rev-vdW-DF2//r2SCAN+rVV10 predicts that the etch step *Ru + *Br → RuBr(g) (the Ru is an adatom, and takes Br from the terrace) on Ru(0001) with 1.0 Br per nm² on its terrace (1.01 nm² cell) (remark: not checked against measurements; the open-shell product is less sure) has a reaction energy to the separated products of 6.04 eV and a desorption energy of the gas-phase product from its most stable adsorbed configuration found of 5.84 eV.
r2SCAN on r2SCAN+rVV10 geometries predicts that the reaction Si-O + HCl → Si-Cl + H-O of one molecule with one Si-O bond in carbon-bridged OSG (SiCOH) with bridging CH<sub>2</sub>:O = 1:3 (model Si<sub>32</sub>C<sub>16</sub>O<sub>48</sub>H<sub>32</sub>) (single typical site: bond length 1.63 Å, Si under attack with 3 O and 1 C neighbors, departing O with 2 Si neighbors and a bond angle of 140°) (remark: the same calculation in r2SCAN+rVV10 missed its lab check on reaction energies; the glass is a bond-switching model; the attacked bond doesn't fully break) has a reaction energy ΔE referenced to the isolated molecule and the bare glass, negative if favorable of 1.29 eV.
optB88-vdW//r2SCAN+rVV10 predicts that the reaction MoCl5 → MoCl4* + Cl* at a full inhibitor layer of 3-hexyne (bound by hexyne + H* → C6H11*; 2.7 per nm²), less one molecule per cell, on amorphous MoO<sub>3</sub> surface bearing 4.1 OH groups per square nanometer, a model of the native oxide on Mo metal (1.46 nm² supercell) (remark: not checked against measurements; a product has no bond to the surface, and might desorb; one patch of a glass that a learned potential made) has an energy of the adsorbed products relative to the separated reactants of -1.78 eV.
rev-vdW-DF2 predicts that the surface reaction of acac ligands with adsorbed NH<sub>3</sub> to adsorbed Hacac and NH<sub>2</sub> on Mo(111) (Hacac: acetylacetone (enol), acac: acetylacetonate) (remark: not checked against measurements) has a ΔE<sub>r</sub> (each adsorbed species calculated separately) of 0.40 eV.
r2SCAN+rVV10//rev-vdW-DF2 gives the reaction CH2OH* → HCHO* + H* on Al-terminated RuAl(100) (remark: not checked against measurements) a ΔE<sub>r</sub> (each adsorbed species calculated separately) of -0.01 eV.
r2SCAN+rVV10//rev-vdW-DF2 predicts that Ta(NH)I* dissociation into TaI* + NH* on the nitrogen-terminated (10-11) surface of ε-TaN (remark: this method puts whole depositions too far uphill) has a ΔE<sub>r</sub> (each adsorbed species calculated separately) of 0.39 eV.
optB88-vdW//rev-vdW-DF2 gives the reaction Co(CH2CHCH)* → Co* + CH2CHCH* on Co(0001) (remark: this method puts whole depositions too far uphill) a ΔE<sub>r</sub> (each adsorbed species calculated separately) of -0.07 eV.
optB88-vdW//rev-vdW-DF2 predicts that the decomposition of surface-bound CH<sub>3</sub>CH(CH<sub>3</sub>)OH to surface-bound CH<sub>3</sub>C(CH<sub>3</sub>)OH and hydrogen adatom on W(110) (remark: not checked against measurements) has a ΔE<sub>r</sub> (each adsorbed species calculated separately) of -0.24 eV.
rev-vdW-DF2 on r2SCAN+rVV10 geometries gives the reaction Al-N + NH3 → Al-NH2 + H-N of one molecule with one Al-N bond in non-crystalline AlN (lowest identified by screening such bonds) (remark: the same calculation in r2SCAN+rVV10 missed its lab check on reaction energies; a learned potential made the glass; the search is unsure in glasses with a metal; the attacked bond doesn't fully break; includes a lasting rearrangement of the glass) a reaction energy ΔE referenced to the isolated molecule and the bare glass, negative if favorable of -0.23 eV.
RPBE//rev-vdW-DF2 gives cyclo[C(CH<sub>2</sub>CH<sub>3</sub>)(SiI<sub>2</sub>)CHCHCHCH]* -> cyclo[C(CH<sub>2</sub>CH<sub>3</sub>)(SiI)CHCHCHCH]* + I* on Si-terminated NiSi<sub>2</sub>(111) (remark: not checked against measurements) a ΔE<sub>r</sub> (each adsorbed species calculated separately) of -0.65 eV.
RPBE//rev-vdW-DF2 predicts that the reaction AlH3Cl* → AlH3* + Cl* on Cu(111) (remark: this method puts whole depositions too far uphill) has a ΔE<sub>r</sub> (each adsorbed species calculated separately) of 0.70 eV.
RPBE//r2SCAN+rVV10 gives the etch step (*Si)2SiBr2 → the surface without it + SiBr2(g) (SiBr2 leaving; once the site has reacted with 1 HBr) on Si(111), with one Br on each top Si atom (1.15 nm² cell) (remark: r2SCAN+rVV10 missed its lab check on desorption; includes the strain of a crowded layer; other bonds change too) a reaction energy to the separated products of -1.29 eV and a product desorption energy of -0.22 eV.